Q: What does DFT (PBE) give for LaV2B6 [Immm]?
A: The volume is 10.1 Å3/atom.

Task: estimate the r2SCAN+rVV10 result for MnGeTe2 [P4/mmm].
Answer: maximum local magnetic moment 4.40 μ_B, saturation magnetization 0.00 T and energy change from FM to the most stable non-FM ordering -76 meV per magnetic atom

Q: What does r2SCAN meta-GGA give for NbPbSe2 [P6_3/mmc, No. 194]?
A: The room-temperature resistivity is 46.0 μΩ·cm.

Task: estimate the r2SCAN+rVV10 result for Mo3Ti2Si3 [P1, No. 1].
Answer: E_form -0.64 eV atom⁻¹

Task: estimate the r2SCAN with independent particles and HSE06's gap, at 589 nm result for MoCaBa3O7 [P2_1/m, No. 11].
Answer: birefringence at 589 nm (if below the direct band gap) 0.030 and index of refraction at λ = 589 nm (if hν is below the direct bandgap) 2.19

Q: What does r2SCAN meta-GGA give for BiPd [P6_3/mmc, No. 194]?
A: The electrical resistivity due to phonon scattering at 300 K in the direction of highest conductivity, calculated with r²SCAN is 10.39 μΩ·cm, the ratio of the largest to the smallest principal resistivity calculated with r2SCAN is 1.29, the ρph(77 K) from Ziman's formula with r2SCAN is 2.48 μΩ·cm, the r2SCAN phonon-limited TCR at 300 K is 0.34 % per K, the electron mean free time in the Drude model at 300 K is 8.8 fs and the plasma energy ħω_p (r2SCAN) is 7.05 eV.

Q: What does r2SCAN meta-GGA give for ordered Ga0.5Al0.5 [P6_3/mmc, No. 194]?
A: The density ρ is 4.86 g/cc, the E_compound − E_competing phases is 95 meV per atom, the E_coh per atom is 3.12 eV atom⁻¹ and the Fermi-level density of states is 0.34 per eV per atom.

Q: What does isotropic Eliashberg theory in PBEsol give for Ti2Hf [P6/mmm, No. 191]?
A: The isotropic Eliashberg Tc is 1.1 K.

Task: estimate the r2SCAN meta-GGA result for ordered Ga0.75Al0.25S [P2_1/m, No. 11].
Answer: magnetic moment per atom 0.00 μB per atom

Task: estimate the r2SCAN meta-GGA result for sodium tellurate(IV) [Cm, No. 8].
Answer: magnetic moment per atom 0.00 μB per atom

Q: What does phonons alone in r2SCAN, at 300 K give for NiY2Sb4 [P-4m2, No. 115]?
A: The r2SCAN electron mean free path at 300 K is 7.2 nm.

Q: What does HSE06 hybrid DFT give for PtCsI5 [C2/m, No. 12]?
A: The computed energy band gap is 1.02 eV.

Q: What does r2SCAN+rVV10 give for CuCdAsSe4 [I-4]?
A: The computed Kane energy EP of the lowest direct interband transition is 4.60 eV.

Q: What does r2SCAN meta-GGA give for In2Cd2K3As4 [I-4m2, No. 119]?
A: The E_form is -0.45 eV atom⁻¹.

Q: What does r2SCAN, of the electrons alone, at long wavelengths give for sodium aluminum molybdate [P-3m1, No. 164]?
A: The index of refraction is 1.772 and the n_max − n_min is 0.057.

Q: What does r2SCAN meta-GGA give for scheelite-type silver pertechnetate?
A: The E_form is -1.23 eV atom⁻¹.